Simulation summary

Formula & Functional & Shortest nearest-neighbour distance across the interface [Å] & Interfacial dipole [eV] \\
\hline
Fm-3m Ir(111) on P63mc InN(0001)A & r2SCAN+rVV10 & 1.95 & 0.707 \\